Simulation summary

With DFT-r2SCAN, we obtain for Ga6PAs5 (Cm) a volume per atom of 22.3 Å^3/atom.
With DFT-PBE, we obtain for TaNb3As2N2 (Pmm2, No. 25) (remark: doubtful: it includes the strain energy of another functional's geometry) a formation enthalpy of -0.56 eV/atom.
Calculations on Cu2GaAlO4 (P-3m1, No. 164) with DFT-PBEsol yield a lowest zone-centre optic mode frequency (negative when imaginary) of 60.94 1/cm, an orientationally averaged electronic relative permittivity ε_r,∞ of 5.787, a mean long-wavelength refractive index of 2.406 and an optical birefringence (extraordinary minus ordinary) of -0.319.
Calculations on CsLaFeTaO6 (F-43m, No. 216) with DFT-PBEsol yield a largest on-site spin moment of 3.786 μ_B.
With PBE+D3, we obtain for In2NP (P3m1) an electronic density of states near the Fermi level (within about 0.2 eV) of 0.127 states/eV per atom.
Calculations on Sr4MnWO8 (Cmmm, No. 65) with DFT-r2SCAN yield a total magnetic moment per atom of 0.00 μB/atom.
Calculations on Pb2Si3C4Ge (P3m1, No. 156) with rSCAN yield an electronic density of states near the Fermi level (within about 0.2 eV) of 0.147 states/eV per atom.
Calculations on a two-dimensional (2D) nanosheet of SnS (uniaxially strained by +1.6% along a shortest lattice vector) with DFT (LDA) (remark: doubtful: the k-points may have missed a band edge, or a crossing of bands) yield a VBM depth below vacuum of 4.84 eV.
Calculations on tetragonal perovskite BaTiO3 (-1% equibiaxial strain in (100)) with rigid-ion Morse (force field) (remark: doubtful) yield an energy difference ΔE with respect to the unstrained lattice of 1.718 meV atom⁻¹ and an average of the two in-plane principal stresses (tension taken as positive) of -2.177 GPa.
With DFT-PBE, we obtain for ordered InP0.5As0.5 (P-4m2, No. 115) an aggregate shear-wave velocity V_S of 2.346 km/s and a Debye characteristic temperature from elastic data of 256.2 K.
Calculations on Na2La2Sn3O10 (I4/mmm, No. 139) with DFT-PBEsol yield a m_e* of 0.29 m_e.
With DFT-r2SCAN, we obtain for ordered Hf0.125Ti0.875Si (Pm, No. 6) (under uniaxial strain of -1% in the [010] direction) an electronic density of states near the Fermi level (within about 0.4 eV) of 0.364 states/eV per atom, an energy difference ΔE with respect to the unstrained lattice of 1.120 meV atom⁻¹ and an applied uniaxial stress (σ > 0 for tension) of -2.195 GPa.
With MACE-MPA-0 (machine-learned potential), we obtain for W2MoO9 (Cmmm, No. 65) (under uniaxial strain of +1.5% in the [001] direction) a volume per atom of 15.8 Å^3/atom.
With vdW-DF-cx, we obtain for CaZrO3 (I4/mcm) (remark: doubtful: it includes the strain energy of another functional's geometry) an energy relative to the Pm-3m phase of -123.0 meV atom⁻¹.
Calculations on KI (P63/mmc, No. 194) (under an applied pressure of 1 GPa) with DFT-PBE yield a bulk modulus B_0 of 15 GPa. In the lab, KI (NaCl structure, Fm-3m) at ambient pressure shows a bulk modulus of 11.7 GPa (298 K, adiabatic).
Calculations on B4AlNAs4 (R3m, No. 160) with DFT-PBEsol yield a mass per unit volume of 4.844 g/cc, a mean nearest-neighbour distance of 1.951 angstrom, a lattice parameter a of 3.331 angstrom, a cell parameter along the c axis of 41.10 angstrom and an average first-shell bond length around the As site of 2.058 angstrom.
Calculations on RbK5I6 (C2/m, No. 12) with DFT-PBEsol yield a bulk modulus B_0 of 12 GPa.
With PW91, we obtain for TiVO4 (Cmmm, No. 65) a calculated energy band gap of 0.00 eV.
Calculations on PtAgCu3 (R3m, No. 160) (+3.6% biaxial strain in (11-20), no Poisson relaxation) with LDA (VWN) yield an electronic density of states near the Fermi level (within about 0.2 eV) of 0.354 states/eV per atom.
With r2SCAN+D4, we obtain for InB3As4 (P-43m, No. 215) a lowest zone-centre optic mode frequency (negative when imaginary) of 81.10 1/cm.
Calculations on Si2CGe (Pmn21, No. 31) (+0.75% equibiaxial strain in (001)) with DFT-PBEsol yield a lattice parameter a of 3.323 angstrom, a unit-cell parameter b of 6.447 angstrom, a cell parameter along the c axis of 5.562 angstrom, a mass per unit volume of 3.924 g/cc, a mean nearest-neighbour distance of 2.034 angstrom and a smallest first-neighbour distance of carbon of 1.928 angstrom.
Calculations on CsVAs2Te7 (C2, No. 5) with DFT-PBE yield a volume per atom of 42.9 Å^3/atom.
Calculations on HfSi3C2Ge2 (P3m1, No. 156) with PET-MAD-S 1.6 (machine-learned potential) yield a volume per atom of 14.9 Å^3/atom.
With optB88-vdW, we obtain for Ga2Al3BN6 (P3m1, No. 156) a directionally averaged hole effective mass (harmonic mean) of 0.686 m_e.